Computed values

trigonal tantalum hemicarbide in P-3m1, #164, chlorine trapped by the carbon vacancy, chlorine with 6 Ta in its first coordination shell by r2SCAN -> d<sub>min</sub>(Cl-Ta) 2.36 Å, distance from Cl to the nearest ideal C lattice site (vacant) 0.00 Å